| compound | space group | system | functional | remark | result |
|---|---|---|---|---|---|
| glassy HfF4 | - | reaction HfBr4* → Hf vacancy + HfBr4(g) at a top Hf atom (originally bonded to 6 F), 1.39 nm² surface cell | HSE06-D3(BJ)//r2SCAN+rVV10 | not checked against measurements; a state may be metastable; one site of one small amorphous model | desorption energy of the etching product 1.94 eV |
| amorphous Si3N4 with 4.3 NH2 and 4.3 NH per nm² | - | reaction [C7H5O2]* + HfCl4 → Cl* + [C7H5O2]HfCl3 at a full inhibitor layer of benzoic acid (bound by PhCOOH + NH2* → C7H5O2* + NH3; 4.3 per nm²), 1.16 nm² cell, gas at 10 Pa | transition-state theory on rev-vdW-DF2//r2SCAN+rVV10 | not checked against measurements; a higher saddle may lie on the way; its edge-sharing tetrahedra may be unusually reactive; one patch of a glass that a learned potential made; the slab has a lower form; with estimated vibrations | lg(r_net / s⁻¹) per site, competing pathways excluded, T = 150 °C -32.4; lg(r_net / s⁻¹) per site, competing pathways excluded, T = 250 °C -26.6; lg(r_net / s⁻¹) per site, competing pathways excluded, T = 350 °C -22.6 |
| Ga2O3 in the amorphous phase | - | O atom (bonded to 3 Ga at 1.85 to 1.95 Å), sample 2, generated by quenching, no defect introduced | r2SCAN with semicore states | such values missed their lab check; a learned potential made the glass | C_Q(¹⁷O) 4.47 MHz |
| the reaction SiCl3CH3* → SiCl2CH3* + Cl* on W(110) | - | - | rev-vdW-DF2 | not checked against measurements | reaction energy with each species adsorbed separately -2.43 eV |
| gas-phase reaction B(OtBu)3 → B(OH)(OtBu)2 + Me2C=CH2 | - | - | transition-state theory on PBE0-D3(BJ) | not checked against measurements | log10 of the HPL rate constant k∞ in s⁻¹ at 200 °C -11.1; log10 of the HPL rate constant k∞ in s⁻¹ at 300 °C -6.6; log10 of the HPL rate constant k∞ in s⁻¹ at 400 °C -3.4 |
| Ga adatom on free-standing graphene with a tetravacancy (one C and its three nearest neighbours removed) | - | saddle-point geometry for through-sheet diffusion | r2SCAN+rVV10 | the spin state depends on the k-mesh | Hirshfeld moment on Ga 0.09 μ_B; total spin moment M_tot 1 μ_B |
| substrate-free Hf0.5Zr0.5O2 film 5 cation layers thick, cut parallel to the (-111) plane of the monoclinic P21/c crystal | - | interleaved Hf and Zr planes, top and bottom surfaces each with 1 H2O adsorbed per 44 Å² cell | r2SCAN on r2SCAN+rVV10 geometries | the same calculation in r2SCAN+rVV10 missed its lab check | surface energy (mean of both faces, relative to the crystal and free H2O at 0 K) 0.65 J/m^2; ΔE per adsorbed H2O with respect to the clean film (negative when adsorption is favored) -1.494 eV |
| amorphous InGaZnO4 (cooled at 270 K/ps) | - | O atom (bonded to 3 In at 2.01 to 2.08 Å), defect-free, quenched sample 2 | HSE06 on r2SCAN geometries | such values missed their lab check; a learned potential made the glass | C_Q(¹⁷O) 5.91 MHz |
| hexagonal NbSi2 | #180 | vacant Nb site (VNb) | PBEsol + dilute-defect thermodynamics | not checked against measurements | low-T effective defect formation energy, E_f^eff, for the on-stoichiometry crystal 2.48 eV |
| gaseous AlMe2(hfac) | - | name: (hexafluoroacetylacetonato)dimethylaluminium | ωB97X-D3(BJ) | - | Hirshfeld partial charge on aluminum 0.52 e; sum of Hirshfeld atomic charges within each CH3 ligand -0.20 e; Hirshfeld charge on the hexafluoroacetylacetonato ligand -0.12 e |
| amorphous indium gallium zinc oxide with an atomic ratio of In:Ga:Zn = 1:1:2 | - | Zn atom (bonded to 4 O; 3.18 Å from the defect) at interstitial H (charge +1; as a hydroxyl; nearest metals Zn at 2.2 Å, Zn at 2.4 Å, Zn at 2.5 Å, Ga at 2.5 Å and In at 2.7 Å) | LAK on r2SCAN geometries | such values missed their lab check; a learned potential made the glass | electric quadrupole interaction constant C_Q(⁶⁷Zn) -29.0 MHz |
| Zn_6 cluster on the clean Ti-terminated TiN(111) surface | - | no reaction with the surface | RPBE | the same calculation in r2SCAN+rVV10 missed its lab check; a larger cell may hold a lower, longer shape; the slab's magnetism may be an artefact | energy of the heaped or upright form less the flat-lying form 0.71 eV |